Simulation summary

Compound & Symmetry & Theory & Atomic volume [Å3/atom] \\
\hline
Na2TlYI6 & R3 & r2SCAN+rVV10 & 40.1 \\
CsRbNbI$_6$ & C2, No. 5 & r2SCAN+rVV10 & 47.7 \\